Simulation summary

compound & case & theory & ionization energy [eV] \\
\hline
Mg4I5Br3 & sheet, +4.5% biaxial strain in its plane & HSE06@PBE & 7.45 \\
GeSnSe4 & sheet & DFT (r2SCAN) & 5.95 \\